With PET-OMat-S (machine-learned potential), we obtain for Cd1 Hf1 O7 Si2 in C2 (-2.4% biaxial strain in the (100) plane, other dimensions held) an energy relative to the unstrained cell of 15.39 meV/atom and a mean in-plane stress, positive in tension of -8.523 GPa.
Calculations on F6 K2 Ti1 in P$\bar{3}$m1 with GGA-PBEsol (remark: doubtful) yield a hole mass (harmonic mean over directions) of 5.934 m_e.
Calculations on Ba2 Nb1 S6 Sb1 in P$\bar{3}$m1 (on the lattice of Ba2SbNbSe6) with HSE yield a calculated smallest direct gap of 1.057 eV.
Calculations on Ge3 Ru4 Sn1 in R3 (+2.4% biaxial strain in the (0001) plane, other dimensions held) with GGA-PBE yield a calculated band gap of 0.00 eV.
Calculations on Cr1 N3 Nb1 W1 in Imm2 with GGA-PBEsol yield a density of 10.54 g/cm³, a mean distance to the nearest neighbour of 2.074 Å, a lattice constant a of 2.993 Å, a lattice constant b of 4.225 Å, a lattice constant c of 9.236 Å and a mean distance from the W site to its 6 nearest neighbours of 2.164 Å.
With r²SCAN, we obtain for Sr1 V2 in P4$_3$32 (remark: not the ground state) a magnetic moment of 0.74 μB/atom.
Calculations on N5 Nb2 Ti3 in Immm with PET-MAD-S 1.6 (machine-learned potential) yield a volume of 10.0 Å³/atom.
Calculations on HfGeSi2O8 in Pmmm with r²SCAN yield a volume of 9.5 Å³/atom.